First-principles data

HfZrTaNbGe2 in C2/c was studied in HSE06, where its electronic density of states near the Fermi level (within about 0.4 eV) equals 0.379 states/eV per atom and its mixing enthalpy with respect to Immm Zr₂TaNbGe₂ and Immm Hf₂TaNbGe₂ equals 0.222 meV atom⁻¹. Within vdW-DF3-opt2, Y₃ZnHgIn in I4/mmm, no. 139 is found to have an electronic density of states near the Fermi level (within about 0.4 eV) of 0.818 states/eV per atom. Within HSE06, Hg₂OTe in Cm, no. 8 is found to have an electronic density of states near the Fermi level (within about 0.4 eV) of 0.070 states/eV per atom. Rh₅Zn in P4/mmm, no. 123 was studied in r²SCAN, where its electronic density of states near the Fermi level (within about 0.4 eV) equals 1.190 states/eV per atom. TaV₂N₃ in P6₃mc, no. 186 was studied in HSE06, where its electronic density of states near the Fermi level (within about 0.4 eV) equals 0.318 states/eV per atom. Within optB88-vdW, TiTa₃Nb₂C₆ in P3m1, no. 156 is found to have an electronic density of states near the Fermi level (within about 0.4 eV) of 0.331 states/eV per atom. Within GGA-PBEsol, WMoAl₁₀ in P312, no. 149 is found to have an electronic density of states near the Fermi level (within about 0.4 eV) of 0.183 states/eV per atom, a shear modulus (VRH average) of 103.4 GPa, an E_VRH of 245.3 GPa, a second-order elastic constant C11 of 253.3 GPa, a second-order elastic constant C12 of 64.33 GPa and a second-order elastic constant C13 of 61.02 GPa. Sn2Hg4Se5Te in P3m1 was studied in GGA-PBEsol, where its electronic density of states near the Fermi level (within about 0.4 eV) equals 0.174 states/eV per atom. FeNiPd₂P₂ in P4̄m2, no. 115 was studied in HSE06, where its electronic density of states near the Fermi level (within about 0.4 eV) equals 0.168 states/eV per atom and its frequency of the highest optical mode at Γ in the computed cell equals 458.9 cm⁻¹. Within r2SCAN+D3(BJ), GaAl₃N₃As in Pm, no. 6 is found to have an electronic density of states near the Fermi level (within about 0.4 eV) of 0.042 states/eV per atom. Ti₃RuCd₂ in P4/mmm, no. 123 was studied in AM05, where its electronic density of states near the Fermi level (within about 0.4 eV) equals 0.992 states/eV per atom and its largest single-site spin moment (m_max) equals 0.000 μB. IrInO₄ in I4₁md, no. 109 was studied in GGA-PBEsol, where its electronic density of states near the Fermi level (within about 0.4 eV) equals 0.545 states/eV per atom, its shear modulus (VRH average) equals 58.38 GPa, its E_VRH equals 160.2 GPa, its second-order elastic constant C11 equals 390.5 GPa, its second-order elastic constant C12 equals 44.26 GPa and its second-order elastic constant C13 equals 160.7 GPa.